{"formula": "BaMgAsCl", "sg": "P4/nmm", "xc": "PET-MAD-S 1.6 (machine-learned potential)", "compression modulus [GPa]": 36}
{"formula": "tetragonal CdPt5Sb", "sg": "P4/mmm", "xc": "hybrid DFT (HSE06)", "compression modulus [GPa]": 193}
{"formula": "trigonal ZrPtS2Se2", "sg": "P-3m1", "xc": "HSE06+D3(BJ)", "compression modulus [GPa]": 52}
{"formula": "hexagonal Hf2Zr2Al3", "sg": "P6/mmm", "xc": "PET-OMat-S (machine-learned potential)", "compression modulus [GPa]": 103}
{"formula": "La2PdGe", "sg": "Amm2", "xc": "DFT (PBEsol)", "compression modulus [GPa]": 64}
{"formula": "tetragonal Ga2AlBSb4", "sg": "P-42m", "xc": "DFT (LDA)", "compression modulus [GPa]": 65}
{"formula": "BaCaAlAu2", "sg": "I-4m2", "xc": "PET-OMAD-S (machine-learned potential)", "compression modulus [GPa]": 52}
{"formula": "cubic TiV2Mo", "sg": "Fm-3m", "xc": "DFT (PBEsol)", "compression modulus [GPa]": 193}
{"formula": "NiPtCu8", "sg": "P4/m", "xc": "PET-OMat-S (machine-learned potential)", "compression modulus [GPa]": 158}
{"formula": "cubic CsK2P", "sg": "Fm-3m", "xc": "PBEsol+D3(BJ)-ATM", "compression modulus [GPa]": 21}
{"formula": "orthorhombic Ga2AlP2As", "sg": "Imm2", "xc": "DFT (PBEsol)", "compression modulus [GPa]": 80}
{"formula": "monoclinic BaCa3P4As4", "sg": "Cm", "xc": "MACE-MPA-0 (machine-learned potential)", "compression modulus [GPa]": 45}